DFT results

CH$_{2}$NCH(a) → CH$_{2}$(a) + HCN(a) at the Al-terminated Ni$_{2}$Al$_{3}$(10$\bar{1}$1) surface
functional: rev-vdW-DF2
remark: not checked against measurements
energy of reaction with all species adsorbed separately: -0.80 eV

the reaction Rh(cyclo[CCH2CH2CHCHCH2CH2CH])(Cp)* → Rh(Cp)* + cyclo[CCH2CH2CHCHCH2CH2CH]* on Rh(100)
functional: r²SCAN+rVV10//rev-vdW-DF2
remark: this method puts whole depositions too far uphill; an adsorbate's ring lies on the surface, and has nearly left its metal
energy of reaction with all species adsorbed separately: -0.03 eV

the reaction Ir(chd)* + O* → Ir* + cyclo[CH(O)CHCH2CH2CHCH]* on Ir(100), chd: 1,3-cyclohexadiene
functional: optB88-vdW//rev-vdW-DF2
remark: this method puts whole depositions too far uphill
energy of reaction with all species adsorbed separately: 0.34 eV

hydroxylated m-HfO$_{2}$($\bar{1}$11) with 2.3 terminal and 2.3 bridging OH groups per nm², reaction O-H* + MoF6 → O-MoF5* + HF (first ligand exchange), 1.31 nm² supercell
functional: RPBE//r²SCAN+rVV10
remark: not checked against measurements; a surface atom is also pulled from its site; other bonds change too
overall reaction energy, from separated reactants to separated products: -1.20 eV

the reaction Pt(CH3)F5* → PtF5* + CH3* on Pt(111)
functional: rev-vdW-DF2
remark: this method puts whole depositions too far uphill
energy of reaction with all species adsorbed separately: 0.08 eV

dissociation of adsorbed CH$_{3}$OH into adsorbed CH$_{3}$O and H on Ru(10$\bar{1}$5) with 1.8 preadsorbed ethylbenzene molecules per nm², 1.69 nm² cell, PhEt: ethylbenzene
functional: RPBE//rev-vdW-DF2
remark: not checked against measurements
energy of reaction with all species adsorbed separately: -0.84 eV

Ni(111) with 1.2 I per nm² on its terrace, etch step *NiI + *I → NiI2(g) (the Ni is an adatom, and takes I from the terrace), 0.83 nm² cell
functional: r²SCAN+rVV10
remark: not checked against measurements; the open-shell product is less sure
ΔE to the separated products: 3.97 eV
E$_{des}$(product): 4.16 eV

fivefold-coordinated site on ScF$_{3}$(100), ligand transfer F* + AlCl(CH3)2 → CH3* + AlFCl(CH3), which hands CH3 to a top Sc atom (originally bonded to 5 F; already with 2 CH3 in place of as many F), 1.62 nm² supercell
functional: r²SCAN+rVV10
remark: not checked against measurements; other bonds change too
final-state energy before desorption, relative to the separated reactants: 0.15 eV

the reaction BBr* + H* → HBr* + B* on W(110)
functional: optB88-vdW//rev-vdW-DF2
remark: not checked against measurements
energy of reaction with all species adsorbed separately: 1.73 eV

otherwise clean InSb(110), reaction Cl* + H* → HCl(g) (recombinative desorption) at two bonded surface atoms (In-Cl and Sb-H), 1.80 nm² cell
functional: RPBE//r²SCAN+rVV10
remark: not checked against measurements
reaction energy including product desorption: 0.51 eV
E$_{rxn}$, adsorbed final state, no desorption: 0.45 eV
energy required to desorb the gaseous product: 0.06 eV

Si$_{0.5}$Ge$_{0.5}$(100)-2×1 with one Cl saturating the dangling bond of each dimer atom, etch step (*Si)SiCl3 → *SiCl + SiCl2(g) (SiCl2 leaving; once the site has reacted with 2 Cl2), at the Si initially bonded to Cl at 2.05, 2.05 and 2.06 Å and to Si at 2.46 Å, breaking its 2.06 Å and 2.46 Å bonds, 1.22 nm² cell
functional: HSE06-D3(BJ)//r²SCAN+rVV10 with a ωB97M-V cluster correction
remark: r2SCAN+rVV10 missed its lab check on desorption; includes the strain of a crowded layer; may include the relief of strain in an etched pit; one random arrangement of the alloy
energy change on reaction to the separated products: 0.90 eV
E$_{des}$ of the gaseous product: 0.35 eV

TiO$_{2}$ with an amorphous structure, reaction Ti-O + HCl → Ti-Cl + H-O of one molecule with one Ti-O bond, for one representative 2.03 Å Ti–O bond, attacked Ti coordinated by 6 O, leaving O by 3 Ti, at 107° and 118° to the breaking bond
functional: rev-vdW-DF2 on r²SCAN+rVV10 geometries
remark: the same calculation in r2SCAN+rVV10 missed its lab check on reaction energies; a learned potential made the glass; other bonds change too; the search is unsure in glasses with a metal; the molecule splits at another bond first
ΔE$_{rxn}$ (vs. free molecule + empty glass, negative = favourable): 1.36 eV